First-principles data

compound & space group & case & functional & remark & energy relative to the ferromagnetic start [meV per Co atom] \\
\hline
CoLaGe & No. 129 & NSP calculation & vdW-DF-cx & doubtful: it includes the strain energy of another functional's geometry & 19.60 \\
Pt$_5$Co$_3$ & No. 65 & NSP calculation & LAK & doubtful: it includes the strain energy of another functional's geometry & 1270 \\
Co$_3$Ge & No. 63 & NSP calculation & RPA@PBEsol & doubtful: it includes the strain energy of another functional's geometry & 143.6 \\
CoCaSr$_2$S$_6$ & No. 14 & NSP calculation & DFT-PBEsol & doubtful & 4.57 \\
LiCoCl3 & Cmc21 & no spin & r2SCAN+rVV10 & doubtful: it includes the strain energy of another functional's geometry & 2124 \\
Al$_4$Co$_2$Sc$_3$ & No. 174 & opposite spins on successive (0001) layers & PBEsol+SOC & doubtful: it includes the strain energy of another functional's geometry & 2.29 \\
AgCo & No. 166 & opposite spins on successive (0001) layers & DFT (LDA) & doubtful: it includes the strain energy of another functional's geometry & 35.71 \\
GaCoB$_2$O$_6$ & No. 148 & NSP calculation & RPA@r2SCAN & doubtful: it includes the strain energy of another functional's geometry & -146.5 \\
Ga$_4$Co$_8$NbTa$_3$ & No. 221 & NSP calculation & MS-B86bl & doubtful: it includes the strain energy of another functional's geometry & 303.1 \\
ZnCo$_2$Sc$_3$ & No. 123 & opposite spins on successive (110) layers & DFT-HSE06 & doubtful & 134.7 \\
PtCoBr$_6$ & No. 12 & opposite spins on successive (010) layers & DFT (LDA) & doubtful: it includes the strain energy of another functional's geometry & 0.54 \\
Sc4Co2PdZn & R-3m & no spin & vdW-DF2 & doubtful: it includes the strain energy of another functional's geometry & -0.17 \\
ScCoC & P42/mmc & no spin & WC & doubtful: it includes the strain energy of another functional's geometry & 3.06 \\
Pd$_4$Co & No. 87 & NSP calculation & DFT-PBEsol & doubtful & 578.5 \\
Ga$_4$Co$_3$Pt & No. 146 & opposite spins on successive (0001) layers & SOGGA & doubtful: it includes the strain energy of another functional's geometry & 24.31 \\
Co3Pd & P63/mmc & no spin & RPA@PBEsol & doubtful: it includes the strain energy of another functional's geometry & 466.3 \\
AlCo$_2$Si & No. 225 & opposite spins on successive (111) layers & WC & doubtful: it includes the strain energy of another functional's geometry & 36.74 \\
Hf2Co6C & Fm-3m & no spin & DFT-r2SCAN & doubtful: it includes the strain energy of another functional's geometry & 45.48 \\
CsCl-type CoSi & Pm-3m & spins alternating (110) planes & WC & doubtful: it includes the strain energy of another functional's geometry & 8.26 \\
Au$_5$Co$_4$ & No. 139 & opposite spins on successive (001) layers & DFT (LDA) & doubtful: it includes the strain energy of another functional's geometry & 255.4 \\
InCoLa$_3$S$_7$ & No. 173 & NSP calculation & DFT-r2SCAN & doubtful: it includes the strain energy of another functional's geometry & 301.3 \\
Co$_4$Y$_2$Si$_3$P & No. 99 & opposite spins on successive (101) layers & DFT-HSE06 & doubtful: it includes the strain energy of another functional's geometry & 67.34 \\
CoK$_2$Te$_2$ & No. 72 & opposite spins on successive (010) layers & BLYP & doubtful: it includes the strain energy of another functional's geometry & -10.18 \\